Computed values

At the rev-vdW-DF2//r²SCAN+rVV10 level, cyclohexene adsorbed on α-cristobalite SiO2(101) with 4.9 single silanols per nm² (molecular adsorption, coverage 0.61 nm⁻²) (remark: the same calculation in r2SCAN+rVV10 missed its lab check) shows a ΔE_ads (negative means binding) of -0.56 eV.
At the r²SCAN+rVV10 level, MoO2Cl2 adsorbed on a full inhibitor layer of ethanol (bound by EtOH → C2H5O* + ½ H2; 4.2 per nm²) on bare Pt(111) (1.67 nm² cell) (remark: not checked against measurements; the reference layer relaxed to a lower form) shows a molecular adsorption energy, E(surface + molecule) − E(surface) − E(molecule) of -0.74 eV.
At the LDA on r²SCAN geometries level, slip by 1/2[110] on (001) in Cu3Pd in Pm-3m (interplanar spacing 1.84 Å at the slip plane) (remark: not checked against measurements) shows an unstable stacking fault energy γ_usf with relaxation only normal to the slip plane of 927 mJ/m² and a generalized stacking fault energy (GSFE) at the end of the slip path, relaxed only normal to the fault plane of -47.0 mJ/m².
According to rev-vdW-DF2//r²SCAN+rVV10, the reaction O-SiMe2(NMe2)* + H2O → O-SiMe2(OH)* + HNMe2 (co-reactant's ligand exchange; following O-H* + SiMe2(NMe2)2 → O-SiMe2(NMe2)* + HNMe2; the grafted Si is bonded to one O of the surface) on hydroxylated α-Al2O3(0001), with 15.3 bridging OH per nm² (1.37 nm² cell) (remark: r2SCAN+rVV10 missed its lab check on barriers) has an Ea from the adsorbed state of 1.64 eV, an apparent activation energy (TS relative to the separated reactants) of 1.02 eV and an Ea,rev (from adsorbed products) of 1.86 eV.
At the DFT-r2SCAN level, Sb_Ga in β-gallium oxide in C2/m (at the 4i position with 6 O nearest neighbours at 2.00 Å on average) (remark: this charge state isn't settled) shows a Bader charge of the Sb atom in charge state +2 of 3.11 e and a Bader charge of the Sb atom in charge state 0 of 2.07 e.
According to scalar-relativistic r²SCAN, the Kr–Au pair (neutral atoms, isolated) (lowest-energy state found, zero impact parameter, as a function of c.m. collision energy) (remark: not checked against measurements) has a distance of closest approach at 1000 eV of 0.707 angstrom and a distance of closest approach at 3000 eV of 0.517 angstrom.
According to DFT-PBEsol, a coherent, periodic multilayer of rock-salt-type SrO and BaO with layers parallel to (001) (2 and 1 cation planes in turn, stress-free, space group I4/mmm, pseudocubic axes a ≤ b, single domain at 0 K and fixed strain) (remark: not checked against measurements) has a relative permittivity perpendicular to the layers, evaluated between ±1 MV/cm of 53.8, a field-induced out-of-plane polarization at 1 MV/cm of 4.68 μC/cm2 and a stored energy density at an out-of-plane field of 1 MV/cm of 2.17 J/cm³.
At the rev-vdW-DF2 level, the reaction Si2H6* → SiH3SiH2* + H* on Si-terminated CoSi2(111) precovered with 6.3 CH2CHCH2 per nm² (1.12 nm² cell) (remark: this method missed its lab check on clean surfaces' barriers; the surface itself rearranges; the search may have missed a lower arrangement of the layer; the barrier may be too low, as DFT didn't follow the whole path; a lower path may have been missed) shows an activation energy (Ea) relative to the adsorbed reactant state of 2.08 eV and a transition-state level on the energy profile, with the gas-phase reactant as zero of 1.71 eV.
According to DFT-r2SCAN, the O atom (of those within 4 Å) whose 1s level changes most at an O vacancy (charge +2) in amorphous Ga-Zn oxide (Ga:Zn = 1:1) (remark: such values missed their lab check; a learned potential made the glass; some sites include a lasting rearrangement of the glass) has a mean magnitude of the ¹⁷O quadrupolar coupling constant C_Q over 8 sites of 4.75 MHz, a minimum magnitude of the ¹⁷O quadrupolar coupling constant C_Q over 8 sites of 1.78 MHz, a ¹⁷O NMR quadrupolar coupling magnitude abs(C_Q), highest of 8 sites of 6.68 MHz and a site-to-site variation in the absolute ¹⁷O quadrupole coupling constant C_Q (1σ, 8 sites) of 1.88 MHz.
At the optB88-vdW//rev-vdW-DF2 level, AlI3(a) → AlI2(a) + I(a) on the Cu(111) facet (remark: this method puts whole depositions too far uphill) shows a reaction energy at infinite separation of the adsorbed species of 0.04 eV.
According to ωB97X-D3(BJ), gaseous dioxane⁺ (doublet, cation of: 1,4-dioxane) has a ZPVE of 3.332 eV.
At the r²SCAN+rVV10 level, the reaction MoF6 → MoF5* + F* (dissociative adsorption) on clean molybdenum (110) surface (surface supercell of 1.12 nm²) (remark: a structure isn't fully relaxed; other bonds change too; the path was followed in a higher electronic state; the saddle covers only a later part of the step) shows a ΔZPE of the activation barrier, relative to the path's initial state of 0.02 eV.